{"formula": "Ni-site Ti at the (111) twin boundary in NiSi (MnP structure type)", "case": "one solute atom per 1.14 nm²", "xc": "r²SCAN", "remark": "not checked against measurements", "lowest segregation energy, referenced to a substitutional site in bulk NiSi (negative values favour segregation) [eV]": -1.51}